Ru_4 cluster on 1L-WS2, lowest-lying isomer found, unreacted with the support
functional: HSE06+D3(BJ)//r2SCAN+rVV10
remark: the same calculation in r2SCAN+rVV10 missed its lab check; rests on an intact structure that is metastable against reacting with the surface
energy cost of dividing into two surface-bound clusters with 2 and 2 atoms: 2.33 eV

a 4-atom Fe cluster on monolayer WSe2, lowest form found, unreacted with the surface
functional: rev-vdW-DF2
remark: the same calculation in r2SCAN+rVV10 missed its lab check; rests on an intact structure that is metastable against reacting with the surface
energy cost of dividing into two surface-bound clusters with 2 and 2 atoms: 2.94 eV

adsorbed Cu 4-mer on O-modified Mo(110) (2×1 adlayer, θ = 1/2, threefold-coordinated sites), lowest-lying isomer found, unreacted with the support
functional: r2SCAN+rVV10
remark: this method missed its lab check; a larger cell may hold a lower, longer shape; rests on an intact structure that is metastable against reacting with the surface
energy cost of dividing into two surface-bound clusters with 2 and 2 atoms: 0.41 eV

Co_4 cluster on a 1T-HfS2 monolayer, lowest-lying isomer found, unreacted with the support
functional: HSE06+D3(BJ)//r2SCAN+rVV10
remark: the same calculation in r2SCAN+rVV10 missed its lab check; rests on an intact structure that is metastable against reacting with the surface; the program warned about an electronic state
energy cost of dividing into two surface-bound clusters with 2 and 2 atoms: 0.23 eV